First-principles data

Formula	Space group	Case	Method	Remark	Result
β-Si3N4(0001) with 6.0 NH2 and 6.0 NH per nm²	-	band of the antisymmetric N-H stretch of weakly hydrogen-bonded NH2 bonded to Si (3 modes per cell) at the reacting site before the step N-H* + RuCp2 → N-Ru(C5H5)* + CpH, 1.5 nm² cell	DFT-PBEsol	-	mean bond length ⟨r⟩ of the stretching bonds 1.023 angstrom
molybdenum disilicide	I4/mmm	(001) cleavage through a layer of substitutional Fe on Mo sites, C11b structure, 2.44 Fe per nm² or 1 per 4 primitive cells of the plane, charge-neutral cell, cleaved between atomic planes 1.33 Å apart, Si-terminated on both sides	RPBE on rescaled r2SCAN geometries	not checked against measurements	change in the work of rigid separation from the pure host value, per iron atom -0.84 eV; maximum traction under rigid separation (estimated at the r2SCAN peak-traction opening) 30.3 GPa; relative change in cohesive strength vs. the pure crystal (estimated at the r2SCAN peak-stress separation) -5.9 %